{"formula": "VFeSb", "sg": "F-43m", "xc": "DFT-LDA", "E_f [eV per atom]": -0.22}
{"formula": "BAl5N5As", "sg": "P3m1", "xc": "DFT-LDA", "remark": "doubtful: it includes the strain energy of another functional's geometry", "E_f [eV per atom]": -1.31}
{"formula": "AgTe3", "sg": "Im-3m", "xc": "DFT-LDA", "E_f [eV per atom]": -0.01}
{"formula": "MgCuClBr3", "case": "2D slab", "xc": "WC", "remark": "doubtful: it includes the strain energy of another functional's geometry", "E_f [eV per atom]": -1.07}
{"formula": "MgLa2O4", "sg": "I4/mmm", "xc": "r2SCAN meta-GGA", "E_f [eV per atom]": -3.51}
{"formula": "InBPSb", "sg": "P3m1", "xc": "DFT (PBE)", "E_f [eV per atom]": 0.14}
{"formula": "Cd5Mg2S7", "sg": "R3m", "xc": "DFT (PBEsol)", "E_f [eV per atom]": -0.84}
{"formula": "SrBi2Fe2O7", "sg": "R32", "xc": "PBE+U", "E_f [eV per atom]": -1.90}